Formula	Space group	System	Method	Result
calcium titanium oxide(10-11) surface	#148	4.4 Å slab	HSE	mean distance to the nearest neighbour 1.901 Å; distance between the film's outermost nuclei 3.621 Å; shortest distance between two atoms 1.745 Å
Cd2SPo(110) surface	#122	8.9 Å slab	HSE	mean distance to the nearest neighbour 2.602 Å; distance between the film's outermost nuclei 7.367 Å; shortest distance between two atoms 2.480 Å
MgCu3Zn2	-	(10-10) film, about 11 Å thick, with Ag for the outermost Cu	GGA-PBEsol	mean distance to the nearest neighbour 2.511 Å; height between the outermost atoms 9.922 Å; distance from a replaced site to the nearest atom of the rest of the film 2.565 Å
Cd2HgSeTe2(010) surface	#8	6.8 Å slab	HSE	mean distance to the nearest neighbour 2.682 Å; distance between the film's outermost nuclei 5.040 Å; shortest distance between two atoms 2.589 Å
SrMgZn2Si2(11-20) surface	#164	8.4 Å slab	r²SCAN	mean distance to the nearest neighbour 2.622 Å; distance between the film's outermost nuclei 6.557 Å; shortest distance between two atoms 2.442 Å
V2Sn3Se10	#12	2D slab, 2-layer slab	r2SCAN+D3(BJ)	mean distance to the nearest neighbour 2.580 Å; height between the outermost atoms 9.481 Å; mean spacing of the layers 6.018 Å
Fr2Zn2Te3	C2/m	(010) surface, 4.5 Å film	HSE	mean distance to the nearest neighbour 2.933 Å; distance between the film's outermost nuclei 3.482 Å; shortest distance between two atoms 2.581 Å
calcium hexafluorotitanate(100) surface	#12	8.2 Å slab	HSE	mean distance to the nearest neighbour 1.898 Å; distance between the film's outermost nuclei 8.048 Å; shortest distance between two atoms 1.756 Å
LiO3	Imm2	(010) surface, 7.5 Å film	r²SCAN	mean distance to the nearest neighbour 1.500 Å; distance between the film's outermost nuclei 6.962 Å; shortest distance between two atoms 1.304 Å
Ta3Ru4Al(11-20) surface	#166	10.9 Å slab	r²SCAN	mean distance to the nearest neighbour 2.602 Å; distance between the film's outermost nuclei 9.057 Å; shortest distance between two atoms 2.500 Å
Rh2ZnSn4	R-3m	(10-11) surface, 11.1 Å film	r²SCAN	mean distance to the nearest neighbour 2.628 Å; distance between the film's outermost nuclei 9.779 Å; shortest distance between two atoms 2.556 Å
Sc6Zn5Sn(010) surface	#65	7.1 Å slab	r²SCAN	mean distance to the nearest neighbour 2.883 Å; distance between the film's outermost nuclei 4.891 Å; shortest distance between two atoms 2.831 Å